DFT results

- reaction Ru(EtCp)2* → Ru(EtCp)* + (EtCp)* on Ru(10-15): RPBE//rev-vdW-DF2 (remark: this method puts whole depositions too far uphill) reaction energy (each species adsorbed separately) -2.67 eV
- reaction Mo((CH3)3CN)2(N(CH3)2)2* → Mo((CH3)3CN)(N(CH3)2)2* + (CH3)3CN* on Mo(111): r2SCAN+rVV10//rev-vdW-DF2 (remark: this method puts whole depositions too far uphill) reaction energy (each species adsorbed separately) -1.60 eV
- amorphous SiO2 with 4.1 OH per nm², reaction [C2H2N3]* + MoO2Cl2 → Cl* + [C2H2N3]MoO2Cl at a full inhibitor layer of 1,2,4-triazole (bound by triazole + OH* → C2H2N3* + H2O; 3.4 per nm²), 1.45 nm² cell: ωB97M-V//r2SCAN+rVV10 (remark: not checked against measurements; one patch of a glass that a learned potential made; the slab has a lower form) reaction energy (from the separated reactants to the adsorbed products) -0.32 eV, reaction energy (from the separated reactants to the separated products) 0.49 eV
- β-Si3N4(0001) passivated by 6.0 NH2 and 6.0 NH per nm², etch step (*N)2SiF2 + NH3(g) → (*N)SiF2(NH2) + *NH (NH3 breaking the Si-N back bond; once the site has reacted with 1 HF; the site also has a dative bond to *NH2), 1.50 nm² surface cell: ωB97M-V//r2SCAN+rVV10 with a CCSD(T) cluster correction (remark: not checked against measurements; other bonds change too) reaction energy (from the separated reactants to the product) -0.65 eV
- clean (110) surface of tungsten, reaction Ru(acac)2(CO)2 → Ru(acac)(CO)2* + acac* (Ru(acac)2(CO)2 = bis(acetylacetonato)dicarbonylruthenium), 1.48 nm² supercell: optB88-vdW//r2SCAN+rVV10 (remark: not checked against measurements) reaction energy (from the separated reactants to the adsorbed products) -4.88 eV
- clean (111) surface of iridium, reaction MoOCl4 → MoOCl3* + Cl*, 1.02 nm² supercell: r2SCAN+rVV10 (remark: not checked against measurements; other bonds change too) reaction energy (from the separated reactants to the adsorbed products) -3.64 eV
- reaction Ti(CH3CH(CH3)O)2(NH2)* → Ti(CH3CH(CH3)O)(NH2)* + CH3CH(CH3)O* on N/Ti-terminated TiN(100): rev-vdW-DF2 (remark: this method puts whole depositions too far uphill) reaction energy (each species adsorbed separately) 0.92 eV
- amorphous Al2O3 with 7.2 OH/nm², reaction O-H* + MoCl5 → O-MoCl4* + HCl at a full inhibitor layer of HCOOH (bound by HCOOH + OH* → CHO2* + H2O; 4.5 per nm²), 1.11 nm² supercell: HSE06-D3(BJ)//r2SCAN+rVV10 (remark: not checked against measurements; one patch of a glass that a learned potential made; other bonds change too; the slab has a lower form) reaction energy (from the separated reactants to the adsorbed products) -0.37 eV, reaction energy (from the separated reactants to the separated products) 0.02 eV